Simulation summary

DFT (PBEsol) gives randomly placed Si atoms on Ta sites in TaN (space group Fm-3m) (5.8 per 100 lattice sites, or 12% of the Ta sites) (remark: the perfect host distorts too; many defects may have changed form on relaxing) a shortest distance from Si to the nearest Si of 2.60 Å, a shortest distance from Si to the nearest Ta of 2.75 Å, a shortest distance from Si to the nearest N of 1.68 Å, a shortest distance from Ta to the nearest Ta of 2.73 Å, a shortest distance from Ta to the nearest N of 2.06 Å and a shortest distance from N to the nearest N of 2.48 Å.